At the r2SCAN+rVV10 level, orthorhombic CaRhBi2 (space group No. 63) shows a resistivity times mean free path along worst axis of 53.3 ×10⁻¹⁶ Ω m².
According to r²SCAN, orthorhombic Au14GaSb (space group No. 38) has a resistivity times mean free path along worst axis of 16.0 ×10⁻¹⁶ Ω m².
According to r²SCAN, monoclinic Hf2TiNi2Rh2As4 (space group No. 6) has a resistivity times mean free path along worst axis of 55.7 ×10⁻¹⁶ Ω m².
According to r2SCAN+rVV10, trigonal AgTa2S4 (space group No. 164) has a resistivity times mean free path along worst axis of 791 ×10⁻¹⁶ Ω m².
According to r²SCAN, monoclinic Ca3Cu4Ga2 (space group No. 12) has a resistivity times mean free path along worst axis of 40.1 ×10⁻¹⁶ Ω m².
At the r²SCAN level, orthorhombic HoCrB4 (space group No. 55) shows a resistivity times mean free path along worst axis of 297 ×10⁻¹⁶ Ω m².
At the r²SCAN level, orthorhombic Sc2ZrNiCu2In3 (space group No. 38) shows a resistivity times mean free path along worst axis of 95.4 ×10⁻¹⁶ Ω m².
At the r²SCAN level, Mn3Ir (space group P4/mmm) shows a resistivity times mean free path along worst axis of 18.6 ×10⁻¹⁶ Ω m² and a spin polarisation of current of -18 %.
At the r²SCAN level, LaPtSn3 (space group P21/m) shows a resistivity times mean free path along worst axis of 46.4 ×10⁻¹⁶ Ω m².
According to r²SCAN, trigonal Pd7Pt2 (space group No. 162) has a resistivity times mean free path along worst axis of 6.17 ×10⁻¹⁶ Ω m² and a spin polarisation of current of -1 %.
According to r²SCAN, orthorhombic Zr6VRh5 (space group No. 71) has a resistivity times mean free path along worst axis of 20.0 ×10⁻¹⁶ Ω m² and a spin polarisation of current of 15 %.
At the r²SCAN level, tetragonal Ca4ScZn5 (space group No. 123) shows a resistivity times mean free path along worst axis of 15.3 ×10⁻¹⁶ Ω m².
According to r²SCAN, orthorhombic Co3Ni (space group No. 25) has a resistivity times mean free path along worst axis of 9.41 ×10⁻¹⁶ Ω m² and a spin polarisation of current of 61 %.
According to r²SCAN, tetragonal CaLaY (space group No. 107) has a resistivity times mean free path along worst axis of 32.7 ×10⁻¹⁶ Ω m².
According to r²SCAN, monoclinic CoNi8Rh4 (space group No. 12) has a resistivity times mean free path along worst axis of 11.6 ×10⁻¹⁶ Ω m² and a spin polarisation of current of 31 %.
At the r²SCAN level, Ir4Zn2InSn (space group P4/mmm) shows a resistivity times mean free path along worst axis of 19.1 ×10⁻¹⁶ Ω m².
At the r²SCAN level, tetragonal RhPt9Sn2 (space group No. 123) shows a resistivity times mean free path along worst axis of 21.1 ×10⁻¹⁶ Ω m² and a spin polarisation of current of 13 %.
At the r²SCAN level, trigonal Cu10GaAl6 (space group No. 162) shows a resistivity times mean free path along worst axis of 13.8 ×10⁻¹⁶ Ω m².
According to r²SCAN, tetragonal Y2MnIr4P3 (space group No. 115) has a resistivity times mean free path along worst axis of 45.7 ×10⁻¹⁶ Ω m².
At the r²SCAN level, orthorhombic BaIr5Si3 (space group No. 63) shows a resistivity times mean free path along worst axis of 41.3 ×10⁻¹⁶ Ω m².
According to r²SCAN, tetragonal HfPt2Ag (space group No. 139) has a resistivity times mean free path along worst axis of 20.5 ×10⁻¹⁶ Ω m².
At the r²SCAN level, rhombohedral CrMnFeAl (space group No. 160) shows a resistivity times mean free path along worst axis of 99.3 ×10⁻¹⁶ Ω m².
At the r²SCAN level, tetragonal Ba2Mg4AgGe3 (space group No. 115) shows a resistivity times mean free path along worst axis of 160 ×10⁻¹⁶ Ω m².
At the r²SCAN level, SrScGa2Al2 (space group P-3m1) shows a resistivity times mean free path along worst axis of 18.4 ×10⁻¹⁶ Ω m².